First-principles data

A Si atom (in H2ISi; bonded to 2 H and I, and to O of the surface) of reacted SiH2I2 (split into H2ISi (on O and Zn) and I (on Zn)) on bare wurtzite ZnO(10-10) (coverage 0.75 per nm²) was studied in r2SCAN on r2SCAN+rVV10 geometries (remark: other products may be lower), where its ground-state Bader charge of Si equals 2.65 e, its Bader atomic charge q(Si) in the core-hole final state, hole charge counted equals 1.93 e and its number of electrons gained by the adsorbate on core-hole formation from Bader analysis, which overestimates the charge transfer equals 0.36.

Sn-substituted perovskite SrHfO3 (6 Sn on Hf sites per 8 formula units) (single-domain crystal at 0 K modeled by one zero-stress SQS, strain held fixed, space group P-1, pseudocubic lattice constants a ≤ b ≤ c) was studied in DFT (LDA) (remark: not checked against measurements), where its secant permittivity along a between ±1 MV/cm equals 18.5, its field-induced polarization along a at 1 MV/cm equals 1.55 μC cm⁻² and its stored energy density ∫E dP from 0 to 1 MV/cm along a equals 0.77 J/cm³.

The Ga–Ni complex (Ga_Si–Ni_i) in diamond cubic silicon (charge 0, spin 1/2, about Cs symmetry, nucleus: Si with 4 Si at 2.34 to 2.36 Å, 4.47 Å from the atom with the most spin, mean of 2 alike) was studied in PBEsol on HSE06 geometries (remark: the isotropic part lacks core polarization), where its A_iso(²⁹Si) equals -3.09 MHz and its axial component b of the ²⁹Si hyperfine tensor (A∥ = a + 2b) equals -2.46 MHz.

HCO adsorbed on Ru(0001) with an O precoverage of 9.8 nm⁻² (surface cell area 1.02 nm²) was studied in r2SCAN+rVV10//rev-vdW-DF2 (remark: the same calculation in rev-vdW-DF2 missed its lab check on clean surfaces; an adsorbed state may be short-lived), where its ΔE_ads relative to the clean surface (positive = weaker adsorption) equals 0.47 eV.

Within r2SCAN+rVV10, a bilayer of H-WSeTe (Se-W-Te from the bottom) sliding from AbA BcB to AbA CaC stacking (sites lettered from the bottom, anions in capitals) (remark: not checked against measurements) is found to have a magnitude of the electrostatic potential step across a lone H-WSeTe layer on this lattice of 0.748 V, a change in the vacuum-to-vacuum electric potential difference, top minus bottom of 96.7 mV, a 2D switchable OOP polarization (half the absolute change in dipole moment per area) of 0.428 pC/m, an interlayer binding energy (in AbA BcB stacking) of 21.91 meV/Å², an Eb for sliding out of AbA BcB stacking of 19.33 meV per unit cell and a sliding barrier per area (out of AbA BcB stacking) of 1.910 meV/Å².

Within r2SCAN+rVV10, a free-standing (101) slab of tetragonal (P42/nmc) ZrO2 with 6 cation layers (indexed on a 3.6 × 3.6 × 5.2 Å cell, bare, doped with 1 La for Zr and 1 F for O per 45 Å² cell, dopants in the middle layers) (remark: not checked against measurements) is found to have a La incorporation energy from hexagonal La2O3 and HF with monoclinic ZrO2 and H2O formed of -0.734 eV per La and a magnitude of the doping-induced change in the vacuum-level step of 0.22 eV.

The reaction O-SiF3* + H2O → O-SiF2(OH)* + HF (co-reactant's ligand exchange; following O-H* + SiF4 → O-SiF3* + HF; the grafted Si is bonded to one O of the surface) on α-cristobalite SiO2(101) slab with 4.9 single Si–OH groups per square nanometer of surface (1.63 nm² supercell) was studied in transition-state theory on rev-vdW-DF2//r2SCAN+rVV10 (remark: r2SCAN+rVV10 missed its lab check on barriers; a higher saddle may lie on the way; the products lie above the transition state), where its log10 surface reaction rate constant (s⁻¹, from the adsorbed state, 300 °C) equals 5.8 and its log10 surface reaction rate constant (s⁻¹, from the adsorbed state, 400 °C) equals 6.5.

An O atom (bonded to 4 In; 3.02 Å from the defect) at an O vacancy holding one H (charge +1; as H on metal; the missing O was bonded to 4 In and 1 Zn; nearest metals Zn at 2.1 Å, In at 2.3 Å, In at 2.3 Å, In at 2.5 Å and In at 2.7 Å) in amorphous In-Zn oxide (In:Zn = 2:1) was studied in DFT (r2SCAN) (remark: such values missed their lab check; a learned potential made the glass), where its ¹⁷O quadrupolar coupling constant C_Q equals 3.05 MHz and its EFG asymmetry parameter η equals 0.65.